Within ωB97X-D3(BJ), the reactant complex of the gas-phase oxidative addition NbHCp2 + N2H4 → NbH(NH2)2Cp2 (multiplicity = 3) is found to have a length of the N-N bond cleaved in the reaction of 1.43 Å, a Mayer index for the N–N bond that undergoes scission of 1.11, a niobium–nitrogen distance of the shorter bond formed during the reaction of 3.75 Å, a bond order from Mayer analysis of the shorter Nb–N bond formed on going from reactants to products of 0.03, a niobium–nitrogen distance of the longer bond formed during the reaction of 3.96 Å and a Mayer bond order of the longer Nb-N bond formed in the reaction of 0.00.